- hydroxylated anatase TiO₂(001) at a terminal OH coverage of 4.7 nm⁻², O atom (in C4H11O3Ti; bonded to H and Ti; accepting an H bond from O, donating an H bond to O) of the adsorbed product of the step O-Ti(OEt)3* + H2O → O-Ti(OH)(OEt)2* + EtOH (earlier: Ti(OEt)4 monomer binds at O-H and loses OEt as EtOH), coverage 0.78 per nm²: PBEsol ΔSCF on r2SCAN+rVV10 geometries (remark: its lab check passed, but had no case like this; the real surface's full reconstruction is left out; the product may have lower forms) O 1s core-level binding energy (CLBE, from the surface's pre-adsorption vacuum level, aligned to one measured peak) 536.49 eV, O 1s BE shift from the substrate signal 0.80 eV
- hydroxylated α-Al2O3(0001), with 15.3 bridging OH per nm², surface O atom (bonded to H and 2 Al, and to Zr of the adsorbate; donating 2 H bonds to O; level with the adsorbate-free surface's top heavy atom; one of 3 alike) beside intact adsorbed Zr(OMe)4, coverage 0.73 per nm²: HSE06 ΔSCF on r2SCAN+rVV10 geometries (remark: its lab check passed, but had no case like this) O 1s core-level binding energy (CLBE, from the surface's pre-adsorption vacuum level, aligned to one measured peak) 535.72 eV, O 1s BE shift from the substrate signal 1.56 eV
- α-cristobalite SiO2(101) with 4.9 single silanols per nm², O atom (in Cl2H2O2V; bonded to H and V; accepting an H bond from O; one of 2 alike) of the adsorbed product of the step O-VOCl2* + H2O → O-VCl2(OH)2* (earlier: VOCl3 binds at O-H and loses Cl as HCl), coverage 0.61 per nm²: r2SCAN ΔSCF on r2SCAN+rVV10 geometries (remark: its lab check passed, but had no case like this; the product may have lower forms) O 1s core-level binding energy (CLBE, from the surface's pre-adsorption vacuum level, aligned to one measured peak) 537.47 eV, O 1s BE shift from the substrate signal -0.51 eV, O 1s initial-state shift vs. the substrate line 0.41 eV, final-state contribution to the O 1s core-level shift relative to the substrate peak -0.92 eV
- clean monoclinic HfO₂(001) slab, surface O atom (bonded to 2 Hf, and to Si of the adsorbate; 0.3 Å above the adsorbate-free surface's top heavy atom) beside reacted Si2Cl6 (split into Cl4Si2 (on O) and 2 × Cl (on Hf)), coverage 0.95 per nm²: r2SCAN ΔSCF on r2SCAN+rVV10 geometries (remark: its lab check passed, but had no case like this; the surface is metastable, as it has a lower form; other products may be lower) O 1s core-level binding energy (CLBE, from the surface's pre-adsorption vacuum level, aligned to one measured peak) 536.69 eV, O 1s BE shift from the substrate signal 0.64 eV, O 1s initial-state shift vs. the substrate line 0.21 eV, final-state contribution to the O 1s core-level shift relative to the substrate peak 0.43 eV
- hydroxylated wurtzite ZnO(101̄0) bearing terminal OH, bridging OH and H₂O at 3.0, 3.0 and 3.0 per nm² respectively, O atom (in C5HF6O2; bonded to C) of reacted hexafluoroacetylacetone (enol) (split into C5HF6O2 (on Zn) and H (on O)), coverage 0.75 per nm²: r2SCAN ΔSCF on r2SCAN+rVV10 geometries (remark: its lab check passed, but had no case like this; other products may be lower) O 1s core-level binding energy (CLBE, from the surface's pre-adsorption vacuum level, aligned to one measured peak) 536.60 eV, O 1s BE shift from the substrate signal 1.65 eV, O 1s initial-state shift vs. the substrate line 0.81 eV, final-state contribution to the O 1s core-level shift relative to the substrate peak 0.84 eV
- F- and NH-terminated amorphous Si₃N₄ (4.3 and 4.3 per nm², respectively), O atom (bonded to 2 Si of the surface) of adsorbed atomic O, coverage 0.86 per nm²: HSE06 ΔSCF on r2SCAN+rVV10 geometries (remark: its lab check passed, but had no case like this; one small patch, and a learned potential made the glass; the surface is metastable, as it has a lower form; a bond of the surface opens) O 1s core-level binding energy (CLBE, from the surface's pre-adsorption vacuum level, aligned to one measured peak) 537.25 eV
- bare monoclinic ZrO2(-111), surface O atom (bonded to H and 2 Zr; donating an H bond to I; 0.1 Å above the adsorbate-free surface's top heavy atom) beside reacted HI (split into I (on Zr) and H (on O)), coverage 0.75 per nm²: r2SCAN ΔSCF on r2SCAN+rVV10 geometries (remark: its lab check passed, but had no case like this; other products may be lower) O 1s core-level binding energy (CLBE, from the surface's pre-adsorption vacuum level, aligned to one measured peak) 536.53 eV, O 1s BE shift from the substrate signal 1.38 eV, O 1s initial-state shift vs. the substrate line 0.33 eV, final-state contribution to the O 1s core-level shift relative to the substrate peak 1.05 eV
- clean (010) surface of β-Ga₂O₃, surface O atom (bonded to Ga, and to Ta of the adsorbate; level with the adsorbate-free surface's top heavy atom) beside reacted TaCl5 (split into Cl4Ta (on Ga and O) and Cl (on Ga)), coverage 0.73 per nm²: PBEsol ΔSCF on r2SCAN+rVV10 geometries (remark: its lab check passed, but had no case like this; the surface is metastable, as it has a lower form; other products may be lower) O 1s core-level binding energy (CLBE, from the surface's pre-adsorption vacuum level, aligned to one measured peak) 536.60 eV, O 1s BE shift from the substrate signal 0.18 eV